monoclinic HfO2 (P21/c), Pd on Hf's site, net spin 1 μB at charge -1 and 0 μB at charge -2, in a metastable form at charge -1; DD-r2SCAN (remark: a lower electronic state was found; such values missed their lab check); luminescence band width at 0 K for capture of an electron by the defect with charge -1: 0.54 eV